Simulation summary

Substitutional In in Ge (net charge -1 e) was studied in DFT (PBEsol), where its d(In–Ge) for the 4 closest Ge atoms equals 2.55 angstrom.